First-principles data

compound, space group, system, theory, specific surface energy [J m-2]
Ag3Au2Cd, "P-62m, hexagonal", (11-20) surface plane, r2SCAN, 0.9
Ni2ZnAl2, "P-3m1, trigonal", "(11-20) surface plane, spin polarisation off", r2SCAN, 1.7